Simulation summary

Cr2WO6 [P321] was studied in r2SCAN+U, where its magnetization M equals 0.67 μB per atom. Within hybrid DFT (HSE06), LiMnRhO4 [P4_122, No. 91] is found to have a magnetization M of 0.00 μB per atom. CoFe3Te4 [P2/m, No. 10] was studied in DFT (r2SCAN), where its magnetization M equals 0.00 μB per atom. TaMo2N3 [C2/m] was studied in DFT (r2SCAN), where its magnetization M equals 0.00 μB per atom. PrZn3WN5 [P6_3mc, No. 186] was studied in DFT (r2SCAN) (remark: 4f moments left out), where its magnetization M equals 0.00 μB per atom. FeGaRh2O6 [P-6m2] was studied in r2SCAN+U, where its magnetization M equals 0.00 μB per atom. Hf2GeO6 [I41/a] was studied in DFT (r2SCAN), where its magnetization M equals 0.00 μB per atom. TiMo2N4 [C2/m] was studied in DFT (r2SCAN), where its magnetization M equals 0.00 μB per atom. Within DFT (r2SCAN), TiPtCu2 [I4/mmm, No. 139] is found to have a magnetization M of 0.00 μB per atom. Within r2SCAN+rVV10, ordered CuTe0.2S0.8 [Pc, No. 7] is found to have a magnetization M of 0.00 μB per atom. Within DFT (r2SCAN), BaSnSb2S6 [P21/c] is found to have a magnetization M of 0.00 μB per atom. Within DFT (r2SCAN), Sr5VSb4 [Cmc2_1, No. 36] (remark: the magnetic order is undecided) is found to have a magnetization M of 0.30 μB per atom.